{"compound": "LaNa3As2", "space_group": "P-3m1", "method": "r2SCAN meta-GGA", "density [g/cm³]": 4.140, "mean distance to the nearest neighbour [Å]": 2.927, "lattice constant a [Å]": 4.718, "lattice constant c [Å]": 7.442, "mean distance from the Na site to its first shell of neighbours [Å]": 3.058}
{"compound": "ZnGeIn2O5", "space_group": "P3m1", "method": "r2SCAN meta-GGA", "calculated smallest direct gap [eV]": 1.351}
{"compound": "Nb2HfTaC2N2", "space_group": "C2/m", "method": "HSE06 hybrid DFT", "volume [Å³ per atom]": 11}
{"compound": "TaCo4Al3", "space_group": "I4/mmm", "method": "TM", "net moment [μB per atom]": 0.3}
{"compound": "Hg3CdSTe3", "space_group": "Pmm2", "method": "SOGGA", "remark": "doubtful: it includes the strain energy of another functional's geometry", "energy of formation [eV per atom]": -0.2}
{"compound": "In4Cu9", "space_group": "P-43m", "system": "under 7.5 GPa", "method": "HSE06 hybrid DFT", "density of states within about 0.4 eV of the Fermi level [states/eV per atom]": 0.129}
{"compound": "BaSb", "space_group": "P63/mmc", "method": "optPBE-vdW", "volume [Å³ per atom]": 43}
{"compound": "CaRbCO3F", "space_group": "P-6m2", "method": "r2SCAN+D3(BJ)", "remark": "doubtful", "hole mass (harmonic mean over directions) [m_e]": 1.608}